Simulation summary

Calculations on Cd2STe in P3m1 with PBE0 yield a theoretical smallest direct gap of 1.567 eV.
Calculations on Cd2SnSiAs4 in I-4 with HSE06 yield a theoretical smallest direct gap of 0.829 eV and a hole mass (harmonic mean over directions) of 0.140 m_e.